First-principles data

Task: estimate the DFT-PBEsol result for intermetallic CrRe3Fe2Al2 in #69.
Answer: elastic Debye temperature 434.9 K

Q: What does DFT-PBEsol give for intermetallic V2TaSn in #63?
A: The elastic Debye temperature is 365.4 K.

Task: estimate the DFT-PBEsol result for intermetallic Zr4IrCu in #65.
Answer: elastic Debye temperature 315.1 K

Q: What does DFT-PBEsol give for intermetallic LaYAuZn in #99?
A: The elastic Debye temperature is 211.7 K.

Task: estimate the PET-OMat-S+D3(BJ) (machine-learned potential) result for In2Ga4AsP3Sb2 in #5.
Answer: elastic Debye temperature 265.9 K

Task: estimate the PET-OMAD-S (machine-learned potential) result for In6PAs5 in #21.
Answer: elastic Debye temperature 241.3 K

Task: estimate the SevenNet-l3i5+D3(BJ) (machine-learned potential) result for CsRb2KS2 in P-4m2.
Answer: elastic Debye temperature 141.7 K

Q: What does DFT-r2SCAN give for intermetallic Hf2Pd in #139?
A: The elastic Debye temperature is 260.0 K.

Task: estimate the DFT-PBEsol result for RbGeP in #160.
Answer: elastic Debye temperature 281.6 K

Q: What does DFT-PBEsol give for lithium strontium phosphide (LiSrP) in #129?
A: The elastic Debye temperature is 379.0 K.

Q: What does DFT-PBEsol give for Ba2NI in #166?
A: The elastic Debye temperature is 189.8 K.

Task: estimate the DFT-HSE06 result for intermetallic ZrRh2Cu in #123.
Answer: elastic Debye temperature 400.9 K